Calculated properties

C5N4 (space group R3c), +3% biaxial strain in the (11-20) plane | PET-OMat-S+D3(BJ) (machine-learned potential) | volume 15.4 Å³ per atom
SnCdCu2Se4 (space group Pmm2, no. 25) | PET-OMat-S (machine-learned potential) | lowest optical phonon at the zone centre (negative if imaginary) 39.01 cm⁻¹
Ga4ZnPd3Sr2 (space group P-4m2, no. 115), constrained to the Sr2Au3ZnGa4 lattice | PET-OMat-S (machine-learned potential) | bulk modulus 51 GPa
AgK2Cs3Sb2 (space group R-3m, no. 166), -3.6% biaxial strain in (10-10), no Poisson relaxation | DFT (r2SCAN) | electron effective mass 0.63 electron masses
Ru4EuSb12 (space group Im-3, no. 204) | DFT-PBEsol | formation energy -0.34 eV per atom
TaGe (space group Fm-3m, no. 225) | MS1 | volume 17.5 Å³ per atom
Al2NiRh (space group Pmma, no. 51) | PET-OMat-S (machine-learned potential) (remark: without LO-TO splitting) | highest zone-center phonon 347 cm⁻¹
Cu9PtZn2Ni3 (space group Cm, no. 8) | DFT (r2SCAN) | volume 11.8 Å³ per atom
HgNa (space group Pmma, no. 51), at 4 GPa, starting from the Pmma phase | LAK | density of states within about 0.4 eV of the Fermi level 0.340 states/eV per atom
ZnSn2Pb3S6 (space group C2/m, no. 12) | DFT (r2SCAN) | calculated smallest direct gap 0.548 eV
AlCo3Ta2 (space group P4/mmm, no. 123) | PET-OMat-S (machine-learned potential) | volume 13.3 Å³ per atom
Al4N2AsSb (space group P3m1, no. 156), 20 GPa | DFT (r2SCAN) | density of states within about 0.2 eV of the Fermi level 0.228 states/eV per atom
A15 AuZr3, -3% biaxial strain in (110), no Poisson relaxation | DFT (r2SCAN) | density of states within about 0.2 eV of the Fermi level 0.931 states/eV per atom | energy relative to the unstrained cell 36.01 meV/atom | mean in-plane stress, positive in tension -9.844 GPa
C20H14N2O8 (space group P-1, no. 2), 8 GPa | HSE06+D3(BJ) (remark: doubtful: the cell isn't fully relaxed) | calculated band gap 2.64 eV
CrSnInCl6 (space group P3, no. 143) | rVV10 | electron effective mass 1.69 electron masses
RhLiCs2F6 (space group Fm-3m, no. 225) | PET-MAD-S 1.6 (machine-learned potential) | elastic constant C11 39.88 GPa | elastic constant C12 46.83 GPa | elastic constant C44 29.90 GPa
Cs4Au2AsSb (space group Amm2) | DFT (r2SCAN) | hole mass (harmonic mean over directions) 1.123 m_e
BiIn (space group P-6m2, no. 187) | hybrid DFT (HSE06) (remark: doubtful: it relaxed to a cell whose proportions differ from the given one's by over 8%) | density of states within about 0.2 eV of the Fermi level 0.446 states/eV per atom | mean Fermi velocity 12.05 10⁵ m/s
Ti2VSi3C6 (space group P3m1, no. 156), +2% [11-20] uniaxial strain | OFR2 | volume 11.6 Å³ per atom
CoNiAl2 (space group Fm-3m) | RPA@PBEsol (remark: doubtful: it includes the strain energy of another functional's geometry) | formation energy -0.52 eV per atom
AuAgNa2S2 (space group P-6m2, no. 187) | SCAN | calculated band gap 0.00 eV
YSc3N2 (space group P63/mmc, no. 194), under biaxial strain of -2.4% in the (0001) plane | PET-MAD-S 1.6 (machine-learned potential) | energy relative to the unstrained cell 16.26 meV/atom | mean in-plane stress, positive in tension -6.858 GPa
ZnCuS2O8 (space group C2/m, no. 12), under biaxial strain of +1.5% in the (001) plane | DFT (r2SCAN) | magnetic moment 0.08 μB per atom
Y2Cd3O6 (space group R3m, no. 160) | evGW0@r²SCAN | calculated band gap 2.15 eV